a 4-layer stack of BN in Ab Bc Ca Ac stacking, sites lettered from the bottom, anions in capitals
functional: HSE06 on r²SCAN+rVV10 geometries
remark: not checked against measurements
share of the conduction band minimum on layer 1 from the bottom: 5 %
share of the conduction band minimum on layer 2 from the bottom: 23 %
share of the conduction band minimum on layer 3 from the bottom: 46 %
share of the conduction band minimum on layer 4 from the bottom: 26 %

4-layer stack of H-MoTe2 in AbA CaC BcB CbC stacking, registry given bottom first, anions in caps
functional: rev-vdW-DF2 with spin-orbit coupling
remark: not checked against measurements
share of the conduction band minimum on layer 1 from the bottom: 5 %
share of the conduction band minimum on layer 2 from the bottom: 21 %
share of the conduction band minimum on layer 3 from the bottom: 47 %
share of the conduction band minimum on layer 4 from the bottom: 27 %